Relaxed structures from a DFT study of N on O's site near the interface of Al2O3 on GaN(0001)

They can include metastable forms and reference structures, such as a clean host or a free molecule. Learned potentials proposed many of the starting structures, and made any amorphous part.

A periodic cell (Al104Ga150H8N151O157, charge -1), relaxed in HSE06:
570
Lattice="11.037 11.47 0 -11.92 11.47 0 -0.3313 -0.3754 23.6772" pbc="T T T"
N -3.618 5.499 0.044
N 0.794 10.09 0.036
N -4.058 16.968 0.044
N 0.348 21.558 0.04
N 2.525 4.003 0.082
N -0.524 4.787 0.118
N -3.178 13.926 0.114
N 8.299 13.927 0.117
N 2.083 15.477 0.082
N -0.966 16.256 0.124
N 0.335 1.688 0.196
N 4.748 6.266 0.166
N -4.517 8.556 0.152
N 6.962 8.556 0.153
N -7.576 9.366 0.187
N 3.905 9.367 0.186
N -5.382 11.643 0.234
N 6.097 11.645 0.238
N -0.104 13.16 0.195
N 4.305 17.737 0.171
N 1.685 7.064 0.253
N -1.432 7.833 0.286
N -2.323 10.889 0.277
N 9.152 10.889 0.284
N 1.241 18.534 0.258
N -1.877 19.303 0.294
Ga -8.936 10.627 0.742
Ga 2.545 10.629 0.742
Ga -6.762 12.954 0.674
Ga 4.717 12.956 0.678
Ga -9.763 13.664 0.705
Ga 1.718 13.666 0.704
Ga -4.565 15.208 0.673
Ga 6.913 15.21 0.675
Ga -1.003 3.013 0.77
Ga 1.223 5.244 0.798
Ga -1.9 6.005 0.797
Ga -4.924 6.752 0.771
Ga 3.481 7.575 0.816
Ga 0.342 8.359 0.83
Ga -5.812 9.829 0.825
Ga 5.667 9.83 0.828
Ga -0.513 11.338 0.795
Ga -3.619 12.2 0.849
Ga -1.444 14.48 0.77
Ga -7.61 15.942 0.75
Ga 3.869 15.942 0.753
Ga 0.782 16.714 0.802
Ga -2.343 17.473 0.803
Ga -5.366 18.221 0.77
Ga 3.039 19.045 0.82
Ga -0.102 19.828 0.836
Ga -0.958 22.809 0.799
Ga -2.792 9.083 0.879
Ga 8.683 9.084 0.886
Ga 7.858 12.203 0.855
N 2.112 2.205 2.674
N -0.976 2.977 2.721
N 4.306 4.494 2.712
N 1.228 5.267 2.74
N -1.865 6.019 2.748
N -4.948 6.791 2.73
N 6.53 6.791 2.73
N -8.94 10.626 2.707
N 2.542 10.627 2.706
N -0.524 11.379 2.736
N 10.952 11.378 2.741
N -6.736 12.916 2.663
N 4.744 12.917 2.667
N 1.672 13.676 2.674
N -1.417 14.447 2.721
N -4.525 15.203 2.673
N 6.955 15.203 2.676
N 3.866 15.965 2.715
N 0.786 16.737 2.744
N 3.438 7.567 2.753
N 0.354 8.335 2.764
N -2.755 9.095 2.801
N 8.722 9.095 2.809
N -5.831 9.859 2.76
N 5.648 9.859 2.763
N -3.631 12.165 2.774
N 7.847 12.166 2.781
N -2.307 17.489 2.753
N 2.995 19.037 2.756
N -0.088 19.805 2.77
Ga -8.489 12.41 3.344
Ga 2.991 12.41 3.345
Ga -6.281 14.69 3.331
Ga 5.2 14.69 3.335
Ga 0.352 1.702 3.361
Ga 2.548 3.981 3.36
Ga -0.536 4.754 3.386
Ga -3.636 5.504 3.359
Ga 4.762 6.277 3.357
Ga 1.673 7.048 3.392
Ga -1.419 7.807 3.387
Ga -4.521 8.572 3.401
Ga 6.955 8.572 3.407
Ga -7.61 9.362 3.372
Ga 3.868 9.361 3.372
Ga 0.797 10.116 3.4
Ga -2.298 10.887 3.395
Ga 9.179 10.888 3.402
Ga -5.412 11.659 3.365
Ga 6.066 11.659 3.371
Ga -0.087 13.171 3.358
Ga -3.193 13.958 3.367
Ga 8.286 13.96 3.373
Ga 2.108 15.451 3.362
Ga -0.977 16.223 3.387
Ga -4.08 16.973 3.359
Ga 4.322 17.748 3.359
Ga 1.232 18.518 3.395
Ga -1.862 19.277 3.391
Ga 0.354 21.587 3.404
N 0.348 1.697 5.318
N 2.54 3.986 5.316
N -0.535 4.752 5.337
N -3.628 5.521 5.309
N 4.759 6.292 5.309
N 1.665 7.045 5.336
N -1.415 7.811 5.333
N -4.511 8.591 5.341
N 6.966 8.591 5.348
N -7.612 9.361 5.321
N 3.867 9.36 5.321
N 0.787 10.11 5.34
N -2.291 10.886 5.339
N 9.185 10.885 5.348
N -5.401 11.656 5.313
N 6.077 11.655 5.319
N -8.496 12.41 5.302
N 2.985 12.41 5.303
N -0.091 13.167 5.314
N -3.179 13.945 5.322
N 8.3 13.944 5.328
N -6.277 14.698 5.291
N 5.204 14.699 5.295
N 2.101 15.458 5.319
N -0.975 16.223 5.339
N -4.071 16.99 5.31
N 4.319 17.764 5.311
N 1.224 18.516 5.342
N -1.857 19.281 5.34
N 0.343 21.58 5.346
Ga 4.313 4.503 5.928
Ga -4.944 6.799 5.95
Ga -6.734 12.921 5.948
Ga -4.514 15.211 5.949
Ga 3.876 15.975 5.928
Ga -0.087 -0.078 5.996
Ga 2.104 2.206 5.976
Ga -0.968 2.969 5.984
Ga -4.069 3.744 5.954
Ga 1.225 5.264 5.988
Ga -1.865 6.028 5.967
Ga 6.529 6.797 5.951
Ga -8.044 7.571 5.953
Ga 3.432 7.571 5.952
Ga 0.346 8.325 5.986
Ga -2.73 9.096 5.97
Ga 8.745 9.095 5.975
Ga -5.842 9.873 5.955
Ga 5.633 9.873 5.963
Ga -8.933 10.634 5.976
Ga 2.545 10.632 5.978
Ga -0.526 11.389 5.992
Ga -3.629 12.155 5.957
Ga 7.847 12.157 5.966
Ga 4.746 12.922 5.952
Ga 1.665 13.675 5.975
Ga -1.409 14.436 5.976
Ga 0.786 16.734 5.988
Ga -2.309 17.497 5.964
Ga -0.096 19.795 5.988
N 2.096 2.205 7.935
N -0.957 2.959 7.943
N -4.061 3.749 7.901
N 4.31 4.514 7.869
N -1.867 6.026 7.91
N -4.934 6.82 7.89
N 6.54 6.816 7.893
N -8.049 7.58 7.9
N 3.428 7.578 7.895
N 0.35 8.32 7.929
N -2.713 9.1 7.912
N -5.846 9.886 7.898
N 5.631 9.887 7.909
N -8.945 10.635 7.923
N 2.536 10.635 7.922
N -0.511 11.383 7.942
N -3.625 12.148 7.905
N 7.851 12.146 7.918
N -6.746 12.925 7.893
N 4.735 12.928 7.897
N 1.66 13.678 7.933
N -1.399 14.429 7.933
N -4.507 15.215 7.896
N 3.875 15.989 7.87
N -2.312 17.496 7.913
N -0.093 19.788 7.94
N -3.155 20.566 7.923
N -0.074 -0.088 7.951
N 1.217 5.262 7.952
N 0.779 16.736 7.958
Ga -2.739 2.462 8.543
Ga -6.703 6.308 8.491
Ga 4.764 6.304 8.491
Ga -4.496 8.623 8.512
Ga 6.977 8.62 8.512
Ga -7.612 9.371 8.538
Ga 3.859 9.366 8.545
Ga -5.404 11.676 8.546
Ga -3.181 13.929 8.533
Ga -6.287 14.71 8.503
Ga 5.198 14.713 8.506
Ga 2.134 15.454 8.544
Ga 0.35 1.678 8.636
Ga 2.566 3.985 8.55
Ga -0.571 4.759 8.588
Ga -3.628 5.539 8.563
Ga 1.674 7.062 8.578
Ga -1.408 7.798 8.588
Ga -10.687 10.09 8.613
Ga 0.791 10.084 8.624
Ga -2.28 10.886 8.571
Ga 9.194 10.886 8.578
Ga 6.068 11.678 8.56
Ga -8.499 12.409 8.586
Ga 2.982 12.406 8.588
Ga -0.089 13.146 8.625
Ga -1.013 16.223 8.575
Ga -4.077 17.001 8.554
Ga 1.239 18.532 8.575
Ga -1.853 19.263 8.582
N -6.688 6.332 10.412
N 4.784 6.32 10.412
N -4.489 8.679 10.439
N 6.991 8.669 10.442
N -6.288 14.73 10.427
N 5.199 14.739 10.428
N -2.735 2.466 10.478
N 2.597 3.978 10.508
N -3.655 5.548 10.52
N 1.706 7.028 10.531
N -1.411 7.773 10.516
N -7.624 9.387 10.476
N 3.851 9.378 10.486
N -2.255 10.903 10.513
N 9.218 10.891 10.524
N -5.424 11.723 10.487
N 6.043 11.724 10.509
N -8.522 12.406 10.54
N 2.961 12.408 10.541
N -3.177 13.939 10.467
N 2.166 15.459 10.505
N -1.04 16.225 10.546
N -4.102 17.006 10.514
N -1.848 19.229 10.535
N 0.347 1.645 10.634
N -0.6 4.756 10.56
N -10.675 10.026 10.577
N 0.806 10.032 10.57
N -0.09 13.129 10.615
N 1.261 18.508 10.557
Ga 1.225 5.236 11.022
Ga -4.529 15.193 11.05
Ga 0.786 16.695 11.002
Ga -1.002 2.946 11.149
Ga -4.078 3.739 11.053
Ga 4.373 4.559 11.074
Ga -4.954 6.886 11.078
Ga 6.513 6.871 11.06
Ga -7.98 7.598 11.082
Ga 3.475 7.583 11.089
Ga -2.694 9.118 11.081
Ga 8.774 9.113 11.087
Ga -5.84 9.93 11.057
Ga 5.629 9.921 11.055
Ga -1.444 14.41 11.135
Ga 3.945 16.04 11.072
Ga 2.124 2.225 11.224
Ga -8.937 10.623 11.207
Ga 2.529 10.62 11.214
Ga -3.63 12.15 11.158
Ga 7.84 12.153 11.166
Ga -6.761 12.989 11.152
Ga 4.705 13.009 11.172
Ga 1.686 13.697 11.206
Ga -0.1 19.714 11.247
Ga -1.927 6.06 11.286
Ga 0.354 8.232 11.347
Ga -11.988 11.279 11.295
Ga -0.497 11.287 11.281
Ga -2.383 17.495 11.266
H -3.601 12.137 12.697
H 7.882 12.112 12.705
O 1.133 5.011 12.848
O -4.888 7.421 12.838
O 6.604 7.373 12.824
O 0.645 16.514 12.831
O -7.592 7.529 12.883
O 3.9 7.473 12.883
O -2.443 9.026 12.916
O -6.148 10.02 12.87
O 5.351 9.956 12.875
O -7.073 13.351 12.935
O 4.352 13.464 12.931
O -4.604 14.848 12.873
O 6.878 14.856 12.876
O -7.176 16.212 12.928
O 4.332 16.276 12.917
O -2.839 20.432 12.916
O 1.397 13.955 13.049
O 1.835 2.451 13.071
O -1.089 3.008 13.086
O -2.489 6.133 13.126
O -8.927 10.85 13.093
O -0.242 10.828 13.095
O 2.586 10.881 13.101
O -1.531 14.494 13.069
O -2.877 17.605 13.13
O -0.689 22.18 13.091
N 0.229 7.917 13.186
O -0.216 19.332 13.158
Al -3.316 7.705 13.67
Al -6.323 14.747 13.743
Al 5.167 14.809 13.743
Al -3.767 19.141 13.657
Al 0.496 3.617 13.807
Al 5.306 8.336 13.797
Al -6.174 8.41 13.806
Al 0.06 15.071 13.786
Al -2.758 2.907 13.888
Al 4.01 6.045 13.928
Al 0.839 6.408 13.915
Al 4.187 10.832 13.929
Al -7.311 10.926 13.927
Al -3.197 14.372 13.879
Al 3.595 17.567 13.914
Al 0.393 17.858 13.935
Al -0.855 9.252 13.969
Al -1.348 20.677 14.061
Al -10.351 11.136 14.307
Al 1.149 11.227 14.314
Al 2.399 13.929 14.534
Al -9.122 13.869 14.576
O -3.26 12.804 14.75
O 8.202 12.799 14.748
O 1.987 17.685 14.749
O -0.303 5.219 14.821
O 2.432 6.152 14.791
O 6.973 8.602 14.848
O -0.739 16.721 14.822
Al -2.166 5.74 14.898
O -4.519 8.639 14.865
Al -2.583 17.205 14.91
O 5.102 6.831 15.045
O -7.233 9.446 14.964
O 4.261 9.378 14.971
O -6.388 11.943 15.027
O 5.065 11.923 14.99
O -7.804 15.021 15.015
O 3.683 15.107 15.006
O -6.404 6.893 15.063
O -1.948 7.589 15.123
O -0.036 12.352 15.147
O -2.282 19.09 15.103
O 0.405 0.773 15.177
O -2.519 4.019 15.19
O -1.994 10.247 15.209
O 9.436 10.237 15.206
O -8.887 12.213 15.236
O 2.572 12.294 15.246
O -5.263 14.441 15.226
O 6.201 14.441 15.226
O -2.943 15.487 15.179
O 0.26 21.093 15.235
O 0.781 9.789 15.302
O 1.32 3.139 15.392
Al -1.762 11.98 15.359
Al 9.688 11.961 15.362
O 0.914 14.68 15.366
Al -4.889 12.637 15.59
Al 6.559 12.633 15.569
O -3.991 5.922 15.699
O -4.384 17.404 15.674
Al -3.478 9.635 15.927
Al 7.959 9.627 15.931
Al -4.975 7.336 16.126
Al 6.499 7.309 16.118
Al -4.027 4.212 16.308
Al -4.452 15.682 16.29
Al 2.391 6.452 16.529
O -4.199 11.091 16.543
O 7.246 11.082 16.535
Al -7.416 12.305 16.507
Al 4.032 12.311 16.482
Al 1.986 17.967 16.498
Al 0.597 1.942 16.647
Al -0.195 5.011 16.614
Al -7.407 9.161 16.648
Al 0.183 13.467 16.632
Al -0.59 16.536 16.619
Al 4.042 9.128 16.657
Al -7.567 15.413 16.738
Al 3.902 15.438 16.739
O -8.891 8.222 16.838
O -1.169 1.394 16.852
O 2.549 8.191 16.86
Al 0.992 9.172 16.898
O -1.589 12.901 16.852
O 0.312 17.97 16.89
Al 0.528 20.555 16.887
O -1.762 5.807 16.979
O 0.75 6.373 16.988
Al -1.876 7.592 17.009
O -2.18 17.291 16.969
Al -2.309 19.073 17.017
O -3.512 8.297 17.106
O 7.964 8.271 17.083
O -5.761 12.894 17.209
O 5.688 12.883 17.184
O 5.313 8.034 17.344
O -8.101 13.822 17.306
O 3.375 13.846 17.294
O 3.255 5.201 17.435
O -6.159 8.059 17.355
O -0.688 8.86 17.428
O 3.952 10.739 17.439
O -5.991 15.973 17.379
O 5.472 15.968 17.397
O 2.788 16.697 17.42
O -1.159 20.36 17.44
O -0.083 3.507 17.523
O -7.503 10.748 17.466
O -0.456 15.033 17.514
O -2.984 3.8 17.787
O -3.408 15.282 17.775
Al -1.906 2.452 18.025
Al -2.361 13.916 18.03
Al -4.761 11.814 18.065
Al 6.7 11.825 18.055
O -10.432 12.85 18.127
O 1.056 12.884 18.134
O -9.937 9.844 18.476
O 1.565 9.872 18.5
Al -2.42 5.345 18.701
O 8.043 12.643 18.749
Al -2.854 16.818 18.698
O -3.426 12.643 18.761
O -1.782 7.213 19.012
Al -8.619 13.789 18.99
Al 2.855 13.797 18.977
O -2.226 18.684 19.008
Al -6.417 7.68 19.065
Al 5.065 7.674 19.063
Al -1.204 9.285 19.102
Al -1.659 20.764 19.121
O -5.568 10.78 19.244
O 5.892 10.789 19.232
Al -10.401 11.438 19.211
Al 1.083 11.462 19.216
Al -6.027 16.106 19.203
Al 5.445 16.105 19.214
Al 4.071 10.649 19.338
O -0.633 11.011 19.302
O -1.085 22.478 19.325
Al 0.296 3.45 19.395
O 2.121 3.667 19.351
Al 2.929 5.31 19.374
O -6.836 6.014 19.431
O 4.653 6.009 19.438
O -7.743 8.811 19.437
O 3.741 8.808 19.422
O -2.789 10.11 19.37
O 8.671 10.111 19.369
Al -7.389 10.648 19.357
Al -0.134 14.932 19.385
O 1.69 15.155 19.359
Al 2.481 16.796 19.377
O -0.931 2.179 19.522
O -0.783 4.94 19.479
O 1.684 6.638 19.491
O -1.363 13.663 19.508
O -1.217 16.423 19.468
O 1.222 18.115 19.466
O -8.534 12.066 19.604
O 2.947 12.079 19.6
O -3.946 5.198 19.717
Al 1.937 8.442 19.653
Al -2.059 11.96 19.679
Al 9.402 11.96 19.68
O -7.117 14.746 19.684
O 4.359 14.744 19.691
O -4.382 16.667 19.71
Al 1.49 19.917 19.656
Al -0.193 6.655 19.802
Al -0.646 18.133 19.822
O -4.994 8.09 19.947
O 6.485 8.1 19.943
Al -4.362 9.673 19.862
Al 7.096 9.693 19.87
O 0.113 8.497 20.077
O -0.339 19.969 20.091
O -10.344 11.184 21.14
O 1.129 11.2 21.143
O 0.535 3.611 21.319
O 3.051 5.119 21.306
O -7.504 10.621 21.326
O 3.968 10.623 21.317
O 0.093 15.09 21.316
O 2.599 16.608 21.309
O -2.603 12.096 21.413
O 8.861 12.093 21.415
O -5.19 13.567 21.356
O 6.285 13.567 21.361
O -9.448 8.651 21.475
O 2.034 8.661 21.472
O -8.519 13.748 21.55
O -6.112 16.243 21.541
O 5.36 16.246 21.54
O -2.521 3.855 21.594
O -0.692 6.318 21.556
O -4.236 9.751 21.633
O 7.228 9.758 21.639
O 2.957 13.754 21.559
Al -6.682 14.416 21.564
Al 4.792 14.415 21.565
O -2.959 15.325 21.591
O -1.145 17.787 21.564
Al -3.878 5.128 21.654
O -3.46 6.919 21.732
O 4.823 7.643 21.75
O -1.447 9.261 21.746
Al -8.76 11.921 21.675
Al 2.719 11.927 21.676
Al -4.318 16.598 21.654
O -3.906 18.39 21.73
O -1.902 20.729 21.75
O -6.654 7.643 21.753
Al 0.472 9.596 21.762
Al 0.026 21.06 21.768
Al 2.233 3.636 21.869
Al -0.873 4.521 21.904
Al -4.85 8.066 21.891
Al 6.624 8.068 21.891
Al -3.575 13.602 21.903
Al 7.9 13.604 21.906
Al 1.792 15.114 21.868
Al -1.314 15.987 21.914
Al 4.477 5.894 21.979
Al -7.821 9.003 22.007
Al 3.659 9.008 22.007
Al 4.033 17.367 21.986
Al -1.847 7.523 22.135
Al -2.714 10.471 22.135
Al 8.754 10.473 22.142
Al -2.299 18.994 22.146
H -0.018 1.294 22.855
H 1.347 6.715 22.912
H -5.678 11.237 22.892
H 5.802 11.24 22.897
H -0.456 12.765 22.853
H 0.905 18.187 22.917
N -8.83 11.982 23.653
N 2.651 11.983 23.655
N -6.663 14.336 23.655
N 4.815 14.338 23.659
